DFT results

Fe9Pd9Pt8 in P4/m; r2SCAN; anisotropy field μ0H_A (self-consistent r2SCAN) 9.3 T; magnetic hardness parameter κ (self-consistent r2SCAN) 2.05; (BH)max upper limit (r2SCAN, self-consistent) 241 kJ/m³; r²SCAN-calculated μ_0M_s 1.10 T